Calculated properties

r2SCAN+D3(BJ) predicts that Bi₂SSe₂ in C2/m, #12 (P = 0.5 GPa) has a hole conductivity effective mass (directional harmonic mean) of 0.708 mₑ.